Calculated properties

crystal	space group	method	result
orthorhombic ErPtGe2	Immm, No. 71	DFT-r2SCAN	average Er Bader charge 1.68 e; average Pt Bader charge -1.39 e; average Ge Bader charge -0.15 e
AgMg2WO6	P1	DFT-r2SCAN	average Ag Bader charge 1.00 e; average Mg Bader charge 1.77 e; average W Bader charge 3.11 e; average O Bader charge -1.27 e
tetragonal WFe3Pt12	P4/mmm, No. 123	DFT-r2SCAN	average W Bader charge 1.44 e; average Fe Bader charge 1.03 e; average Pt Bader charge -0.38 e
orthorhombic La4PN2	Cmcm, No. 63	DFT-r2SCAN	average La Bader charge 1.37 e; average P Bader charge -1.86 e; average N Bader charge -1.82 e